First-principles data

HSE predicts that Bi₁₄O₂₆Te₅Se₂ in Fmm2, No. 42 has a theoretical energy band gap of 1.37 eV.

r²SCAN+rVV10 predicts that ordered Cs₀.₅Li₅.₅BP₃O₈ in Imm2, No. 44 has a theoretical energy band gap of 0.00 eV.